Simulation summary

Nb₂Pd in I4/mcm; rMS-RPBEl; density of states within about 0.2 eV of the Fermi level 1.087 states/eV per atom
Ni₇Al in I4/mmm, (100)-plane biaxial strain: -0.75%; DFT-PBEsol; density of states within about 0.2 eV of the Fermi level 1.274 states/eV per atom; spin polarisation near the Fermi level -67.82 %; largest spin moment on one atom 0.473 μB; energy relative to the unstrained cell 1.011 meV/atom; mean in-plane stress, positive in tension -2.093 GPa
Ir₅Pt in Cmmm, (001)-plane biaxial strain: +2%; DFT-r2SCAN; density of states within about 0.2 eV of the Fermi level 0.998 states/eV per atom; energy relative to the unstrained cell 20.52 meV/atom; mean in-plane stress, positive in tension 10.99 GPa
Ta₂CrRu in P4/mmm; BEEF-vdW; density of states within about 0.2 eV of the Fermi level 0.387 states/eV per atom; mean Fermi velocity 3.534 10⁵ m/s
HfCu₄Au in F4̄3m, cell parameters taken from HfNi₄Au; r2SCAN+rVV10; density of states within about 0.2 eV of the Fermi level 0.486 states/eV per atom
Pt₂Co₃ in R3̄m, cell parameters taken from Pt₂Cu₃; DFT-PBEsol; density of states within about 0.2 eV of the Fermi level 1.017 states/eV per atom; spin polarisation near the Fermi level -63.76 %; largest spin moment on one atom 1.918 μB
Mg₂Y₂ZnAu₃ in I4mm; DFT-HSE06; density of states within about 0.2 eV of the Fermi level 0.391 states/eV per atom; shear modulus (Hill average) 35.83 GPa; Young's modulus (Hill average) 92.21 GPa; elastic constant C11 126.3 GPa; elastic constant C12 25.54 GPa; elastic constant C13 58.08 GPa
Zr3SiSe in Cmcm, +2.4% biaxial strain in the (001) plane; DFT (LDA); density of states within about 0.2 eV of the Fermi level 0.760 states/eV per atom
CaCuF6 in R-3, -1.6% biaxial strain in the (0001) plane; WC (remark: doubtful: the average over energy may be far from the value at the Fermi level itself, and can even change the other way); density of states within about 0.2 eV of the Fermi level 0.634 states/eV per atom
CaAl₃ in Fm3̄m; DFT-r2SCAN (remark: doubtful); density of states within about 0.2 eV of the Fermi level 0.547 states/eV per atom; mean Fermi velocity 8.466 10⁵ m/s
LaNi₄Zn₂ in I4/mmm; HSE12+SOC; density of states within about 0.2 eV of the Fermi level 0.371 states/eV per atom
SnGeSi in C2/m, -2.4% biaxial strain parallel to (100), zero out-of-plane strain; DFT (LDA); density of states within about 0.2 eV of the Fermi level 0.028 states/eV per atom; energy relative to the unstrained cell 15.63 meV/atom; mean in-plane stress, positive in tension -4.499 GPa
InGa₂B₂Bi₅ in R3m, cell parameters taken from InGa₂B₂Sb₅; optB88-vdW; density of states within about 0.2 eV of the Fermi level 0.182 states/eV per atom
ordered Ca₂CuSb₀.₅As₀.₅Bi in Cm; r2SCAN+SOC; density of states within about 0.2 eV of the Fermi level 0.420 states/eV per atom
ZrAu₄ in I4/m, cell parameters taken from TiAu₄; DFT-HSE06; density of states within about 0.2 eV of the Fermi level 0.194 states/eV per atom
VMoSi₄ in C2/m, cell parameters taken from TaMoSi₄; rev-vdW-DF2; density of states within about 0.2 eV of the Fermi level 0.387 states/eV per atom
TiGa in P4/mmm; OFR2 (remark: doubtful); density of states within about 0.2 eV of the Fermi level 0.803 states/eV per atom
MgIr₂Sn₂ in P3̄m1, (112̄0)-plane biaxial strain: -1.5%; DFT-r2SCAN; density of states within about 0.2 eV of the Fermi level 0.381 states/eV per atom; energy relative to the unstrained cell 6.815 meV/atom; mean in-plane stress, positive in tension -3.982 GPa
CaLa₂CuAl₃Ge₂ in Amm2; AM05; density of states within about 0.2 eV of the Fermi level 0.448 states/eV per atom
WMoN in C2/m; DFT-r2SCAN; density of states within about 0.2 eV of the Fermi level 0.517 states/eV per atom; Drude plasma energy (mean over directions) 4.127 eV; resistivity times mean free path, ρλ (mean over directions) 12.63 10⁻¹⁶ Ω m²
CSi₇ in Cm; r2SCAN+SOC; density of states within about 0.2 eV of the Fermi level 0.032 states/eV per atom
HgSnBiAs in I2₁2₁2₁; HISS; density of states within about 0.2 eV of the Fermi level 0.023 states/eV per atom
CrNiP in P6̄2m; LDA+SOC; density of states within about 0.2 eV of the Fermi level 1.041 states/eV per atom; largest spin moment on one atom 1.256 μB; largest orbital moment on one atom, in size 0.005 μB
TiHf3Mo2C3 in P3m1, on the lattice of TiNb3Mo2C3; DFT-PBEsol; density of states within about 0.2 eV of the Fermi level 0.949 states/eV per atom
TiNi₂Al₃ in P3̄m1, cell parameters taken from CoNi₂Al₃; HSE03; density of states within about 0.2 eV of the Fermi level 0.397 states/eV per atom
ScCuIn in F4̄3m; HSE12s; density of states within about 0.2 eV of the Fermi level 0.855 states/eV per atom; mean Fermi velocity 3.664 10⁵ m/s
ZrSnS2Te2 in P3m1, +1.5% uniaxial strain along [11-20]; SCAN+rVV10; density of states within about 0.2 eV of the Fermi level 0.190 states/eV per atom; energy relative to the unstrained cell 0.399 meV/atom; uniaxial stress, positive in tension 0.809 GPa
HfZnIn₂ in P4/mmm; DFT-r2SCAN; density of states within about 0.2 eV of the Fermi level 0.283 states/eV per atom
ordered Mg₀.₅Zn₀.₅Ag in Fm3̄m; DFT-r2SCAN; density of states within about 0.2 eV of the Fermi level 0.245 states/eV per atom; mean Fermi velocity 14.15 10⁵ m/s
In3AlAsSb3 in P3m1, on the lattice of Ga3AlAsSb3; r2SCAN+SOC; density of states within about 0.2 eV of the Fermi level 0.012 states/eV per atom
NiMoO₃ in R3̄, (0001)-plane biaxial strain: -1%; DFT-PBEsol; density of states within about 0.2 eV of the Fermi level 0.348 states/eV per atom; spin polarisation near the Fermi level 35.39 %; largest spin moment on one atom 1.084 μB; energy relative to the unstrained cell 1.908 meV/atom; mean in-plane stress, positive in tension -3.178 GPa
EuGe2-type barium disilicide; SCAN; density of states within about 0.2 eV of the Fermi level 0.275 states/eV per atom; mean Fermi velocity 5.741 10⁵ m/s